Calculated properties

| crystal | space group | system | method | remark | result |
|---|---|---|---|---|---|
| 4H-carborundum | - | tantalum incorporated on the silicon sublattice, 4H, q = +1, Si site (4 × C at 1.88–1.89 Å) | r2SCAN | such values missed their lab check; the frozen core may make Si's shifts 10 to 20% too large | average change in silicon 2p binding energy from its perfect-crystal value for 9 atoms 3.1 Å from the defect center (initial-state approximation) 0.49 eV; average change in silicon 2p binding energy from its perfect-crystal value for 3 atoms 3.2 Å from the defect center (initial-state approximation) 0.50 eV |
| diamond cubic elemental silicon | - | gallium–vacancy pair, q = +1 | r2SCAN | such values missed their lab check; one k-point can split like atoms by about 0.3 eV; the frozen core may make Si's shifts 10 to 20% too large | average change in silicon 2p binding energy from its perfect-crystal value for 3 atoms 2.9 Å from the defect center (initial-state approximation) -0.01 eV; average change in silicon 2p binding energy from its perfect-crystal value for 3 atoms 3.0 Å from the defect center (initial-state approximation) 0.74 eV; average change in silicon 2p binding energy from its perfect-crystal value for 6 atoms 4.0 Å from the defect center (initial-state approximation) 0.32 eV; average change in silicon 2p binding energy from its perfect-crystal value for 3 atoms 4.8 Å from the defect center (initial-state approximation) 0.18 eV |
| β-trisilicon tetranitride | P63/m, hexagonal | complex formed by an oxygen interstitial and an oxygen interstitial, charge state 0, at the N site coordinated by 3 Si at 1.73–1.74 Å | r2SCAN | such values missed their lab check | ΔE_B(Si 2p) w.r.t. perfect bulk (initial-state approx., 1 atom, 1.5 Å from defect center) -0.44 eV; ΔE_B(N 1s) w.r.t. perfect bulk (initial-state approx., 1 atom, 1.5 Å from defect center) 2.07 eV; ΔE_B(Si 2p) w.r.t. perfect bulk (initial-state approx., 1 atom, 1.8 Å from defect center) 0.24 eV; ΔE_B(Si 2p) w.r.t. perfect bulk (initial-state approx., 1 atom, 2.2 Å from defect center) -0.09 eV; initial-state N 1s core-level binding-energy shift relative to the perfect crystal (single atom 2.7 Å from the defect center, lower value of the 2 inequivalent sites at that distance) 0.30 eV; initial-state N 1s core-level binding energy shift relative to the pristine crystal for an atom 2.7 Å from the defect center (higher value of 2 inequivalent site types at that distance) 3.44 eV |
| alpha-quartz silicon(IV) oxide | - | yttrium incorporated on the silicon sublattice, q = -1 | r2SCAN | such values missed their lab check; the frozen core may make Si's shifts 10 to 20% too large | ΔE_B(Si 2p) w.r.t. perfect bulk (initial-state approx., 1 atom, 3.2 Å from defect center) -1.43 eV; average change in silicon 2p binding energy from its perfect-crystal value for 3 atoms 3.3 Å from the defect center (initial-state approximation) -1.49 eV |